Calculated properties

formula, space group, case, method, result
ordered Cd₀.₂₅Hg₀.₇₅S₀.₅Te₀.₅, R3m, "neutral antisite Hg on the Cd sublattice (Hg_Cd), supercell of 32 atoms", r2SCAN0, theoretical ε(lowest unoccupied) − ε(highest occupied) 0.073 eV
SrPdMnGe₂, I4̄m2, "(1 0 0)-oriented surface, 6.4 Å thick film", PET-OMat-S (machine-learned potential), γ_surf 1.00 J/m2
V2MoTe6, C2/m, -, r2SCAN+rVV10, DOS within ~0.2 eV of E_F 0.347 states/eV per atom
BaAg₂BSe₄, I4̄2m, "neutral B monovacancy (V_B), 32-atom cell, chemical potentials of the pure elements", PET-OMAD-S (machine-learned potential), defect formation energy 1.84 eV
LiAgScAlSe4, I-4, -, PBEsol, theoretical VBM–CBM gap 1.97 eV
BaMgCu₂, R3̄m, "(112̄0)-oriented surface, 6.8 Å thick film", r2SCAN, mean NN distance 2.700 Å; slab thickness between the outermost nuclei 4.912 Å; closest atom–atom distance 2.475 Å
Sc₂PdCu, Fm3̄m, -, MS0, DOS within ~0.4 eV of E_F 0.633 states/eV per atom
LiCo₂O₄, Fd3̄m, "neutral antisite Li on the Co sublattice (Li_Co), supercell of 28 atoms", PBEsol, DOS within ~0.4 eV of E_F 0.623 states/eV per atom; spin polarization near E_F -64.48 %; total spin magnetic moment of the cell 5.989 μ_B; largest on-site spin moment 0.662 μ_B